Calculations on ruthenium aluminide (RuAl) (Pm-3m) (uniaxial tension along [111] superimposed on a constant hydrostatic pressure of 8 GPa, other stress components relaxed, stress and strain relative to the hydrostatic state) with r2SCAN (remark: run without spin, though a magnetic state lies lower at the highest stress) yield a volume change at 1% tensile strain of 0.5 %, a volume change at 2.5% tensile strain of 1.2 %, a volume change at 5% tensile strain of 2.4 %, a volume change at 7.5% tensile strain of 3.5 %, a volume change at 10% tensile strain of 4.6 % and a volume change at 12.5% tensile strain of 5.6 %.
With r2SCAN, we obtain for zinc oxide (ZnO) (P6_3mc) (wurtzite, (0001)[1-100] shear, all other stress components relaxed) a ΔV/V0 at shear strain γ = 1.4% of 0.0 %, a ΔV/V0 at shear strain γ = 3.5% of -0.1 %, a ΔV/V0 at shear strain γ = 7% of -0.2 %, a ΔV/V0 at shear strain γ = 10.5% of -0.5 %, a ΔV/V0 at shear strain γ = 14% of -0.9 % and a ΔV/V0 at shear strain γ = 17.5% of -1.5 %.
With r2SCAN, we obtain for gallium oxide (Ga2O3) (C2/m) (beta gallium oxide type, a longest, b shortest, beta = 104 deg, stretched along [001] with all other strains free to relax) a volume change at 8.1% tensile strain of 0.5 %, a volume change at 8.4% tensile strain of -0.3 %, a volume change at 8.8% tensile strain of -1.1 % and a volume change at 10% tensile strain of -3.4 %.
With r2SCAN, we obtain for nickel monosilicide (NiSi) (Pnma) (MnP prototype, b < a < c setting, pure shear stress on (101) along [010], other strains free to relax) a ΔV/V0 at shear strain γ = 1.4% of 0.0 %, a ΔV/V0 at shear strain γ = 3.5% of 0.2 %, a ΔV/V0 at shear strain γ = 7% of 0.6 %, a ΔV/V0 at shear strain γ = 8.8% of 0.8 %, a ΔV/V0 at shear strain γ = 10.5% of 1.2 % and a ΔV/V0 at shear strain γ = 11.4% of 1.4 %.
With r2SCAN, we obtain for lithium tantalate (LiTaO3) (R3c) (LiNbO3 structure, under uniaxial tensile stress along [10-11]) (remark: past the first instability in r2SCAN) a volume change at 15% tensile strain of 12.3 %, a volume change at 17.5% tensile strain of 14.5 %, a volume change at 18.9% tensile strain of 15.7 %, a volume change at 20% tensile strain of 16.6 %, a volume change at 21.2% tensile strain of 17.6 % and a volume change at 22.5% tensile strain of 18.6 %.
With r2SCAN, we obtain for SiC (P63mc) (4H polytype, in hydrostatic tension) an engineering volume strain εV at a direction-averaged linear strain of 0.8% of 2.4 %, an engineering volume strain εV at a direction-averaged linear strain of 2% of 6.1 %, an engineering volume strain εV at a direction-averaged linear strain of 4% of 12.5 %, an engineering volume strain εV at a direction-averaged linear strain of 6% of 19.1 %, an engineering volume strain εV at a direction-averaged linear strain of 8% of 26.0 % and an engineering volume strain εV at a direction-averaged linear strain of 10% of 33.1 %.
With r2SCAN, we obtain for nickel monoaluminide (NiAl) (Pm-3m) (compressive loading in the [111] direction, uniaxial stress state) (remark: past the first instability in r2SCAN) a (V − V0)/V0 at 12% strain in compression of -7.6 %, a (V − V0)/V0 at 14% strain in compression of -9.0 %, a (V − V0)/V0 at 16% strain in compression of -10.4 %, a (V − V0)/V0 at 18% strain in compression of -11.6 %, a (V − V0)/V0 at 20% strain in compression of -12.9 % and a (V − V0)/V0 at 22% strain in compression of -14.2 %.
With r2SCAN+rVV10, we obtain for boron nitride (BN) (P6_3/mmc) (layered hexagonal structure, in tension along [0001], other stresses relaxed) a volume change at 1% tensile strain of 1.0 %, a volume change at 2.5% tensile strain of 2.5 %, a volume change at 5% tensile strain of 5.0 %, a volume change at 7.5% tensile strain of 7.5 %, a volume change at 10% tensile strain of 10.0 % and a volume change at 12.5% tensile strain of 12.5 %.
Calculations on GaAs (F-43m) (under a constant hydrostatic pressure of 4 GPa, in shear on (111) along [11-2], other stresses relaxed, stress and strain counted from the hydrostatic state) with r2SCAN yield a ΔV/V0 at shear strain γ = 21% of -1.0 %, a ΔV/V0 at shear strain γ = 24.5% of -1.4 %, a ΔV/V0 at shear strain γ = 28% of -2.0 %, a ΔV/V0 at shear strain γ = 31.5% of -2.6 %, a ΔV/V0 at shear strain γ = 35% of -3.4 % and a ΔV/V0 at shear strain γ = 38.5% of -4.2 %.
With r2SCAN, we obtain for lithium niobate (LiNbO3) (R3c) (structure type LiNbO3, shear plane (01-12), shear direction [0-111], other σij = 0) a ΔV/V0 at shear strain γ = 1.4% of -0.1 %, a ΔV/V0 at shear strain γ = 3.5% of -0.1 %, a ΔV/V0 at shear strain γ = 7% of -0.1 %, a ΔV/V0 at shear strain γ = 10.5% of 0.1 %, a ΔV/V0 at shear strain γ = 14% of 0.8 % and a ΔV/V0 at shear strain γ = 15.8% of 1.6 %.
Calculations on titanium nitride (TiN) (Fm-3m) (stretched equally in all directions within (111), thickness unconstrained) with r2SCAN (remark: past the first instability in r2SCAN) yield a volumetric strain under a biaxial strain of 10% of 14.0 %, a volumetric strain under a biaxial strain of 12% of 16.8 %, a volumetric strain under a biaxial strain of 14% of 19.3 %, a volumetric strain under a biaxial strain of 16% of 21.5 %, a volumetric strain under a biaxial strain of 18% of 22.7 % and a volumetric strain under a biaxial strain of 19% of 22.6 %.
With r2SCAN, we obtain for Si3N4 (P63/m) (β-Si3N4-type structure, in tension along [10-10], other stresses relaxed) a volume change at 22.5% tensile strain of 13.7 %.